Li3Sn (Fm-3m), metal: Li, role: anode, start: crystal; r2SCAN meta-GGA (remark: the crystal is unstable); average voltage vs. Li down to 0.05 V 0.31 V
trigonal Li2ZrF6, metal: Li, role: anode; r2SCAN meta-GGA; average voltage vs. Li down to 0.05 V 1.21 V; specific capacity for lithium down to 0.05 V 489 mAh/g; volumetric change when discharged against lithium to a 0.05 V cut-off 20 %
antipovite (Cu5O2(PO4)2); r2SCAN meta-GGA; average voltage vs. Li down to 0.05 V 1.45 V; specific capacity for lithium down to 0.05 V 1415 mAh/g; volumetric change when discharged against lithium to a 0.05 V cut-off 135 %
CrTiS2 (P21/m); r2SCAN meta-GGA; average voltage vs. Li down to 0.05 V 0.99 V; specific capacity for lithium down to 0.05 V 654 mAh/g; volumetric change when discharged against lithium to a 0.05 V cut-off 96 %
PuNbO4 (C2/c); r2SCAN meta-GGA; average voltage vs. Li down to 0.05 V 0.52 V; specific capacity for lithium down to 0.05 V 535 mAh/g; volumetric change when discharged against lithium to a 0.05 V cut-off 76 %
LiCu2Ge (Fm-3m), metal: Li, role: anode; r2SCAN meta-GGA; average voltage vs. Li down to 0.05 V 0.29 V; specific capacity for lithium down to 0.05 V 486 mAh/g; volumetric change when discharged against lithium to a 0.05 V cut-off 134 %
PaUO5 (Ima2); r2SCAN+rVV10; average voltage vs. Li down to 0.05 V 0.43 V; specific capacity for lithium down to 0.05 V 488 mAh/g; volumetric change when discharged against lithium to a 0.05 V cut-off 92 %
U2TiO6 (P2/c); r2SCAN meta-GGA; average voltage vs. Li down to 0.05 V 0.33 V; specific capacity for lithium down to 0.05 V 519 mAh/g; volumetric change when discharged against lithium to a 0.05 V cut-off 74 %
CrUS3 (Pnma); r2SCAN meta-GGA; average voltage vs. Li down to 0.05 V 1.01 V; specific capacity for lithium down to 0.05 V 416 mAh/g; volumetric change when discharged against lithium to a 0.05 V cut-off 72 %
ZrV2S4 (C2/m); r2SCAN+D4; average voltage vs. Li down to 0.05 V 0.93 V; specific capacity for lithium down to 0.05 V 667 mAh/g; volumetric change when discharged against lithium to a 0.05 V cut-off 79 %
La2MoO6 (Ccce); r2SCAN+rVV10; average voltage vs. Li down to 0.05 V 1.29 V; specific capacity for lithium down to 0.05 V 342 mAh/g; volumetric change when discharged against lithium to a 0.05 V cut-off 26 %
CuNb2S4 (P3m1); r2SCAN+rVV10; average voltage vs. Li down to 0.05 V 1.30 V; specific capacity for lithium down to 0.05 V 568 mAh/g; volumetric change when discharged against lithium to a 0.05 V cut-off 84 %
AcCrS3 (Pnma); r2SCAN meta-GGA; average voltage vs. Li down to 0.05 V 1.15 V; specific capacity for lithium down to 0.05 V 286 mAh/g; volumetric change when discharged against lithium to a 0.05 V cut-off 53 %
Li3VO4 (I-42m), metal: Li, role: anode; r2SCAN meta-GGA; average voltage vs. Li down to 0.05 V 0.67 V; specific capacity for lithium down to 0.05 V 987 mAh/g; volumetric change when discharged against lithium to a 0.05 V cut-off 30 %
MnU2O6 (Immm); r2SCAN+rVV10; average voltage vs. Li down to 0.05 V 0.63 V; specific capacity for lithium down to 0.05 V 513 mAh/g; volumetric change when discharged against lithium to a 0.05 V cut-off 76 %
ScThS3 (Cmcm); r2SCAN+rVV10; average voltage vs. Li down to 0.05 V 0.36 V; specific capacity for lithium down to 0.05 V 431 mAh/g; volumetric change when discharged against lithium to a 0.05 V cut-off 81 %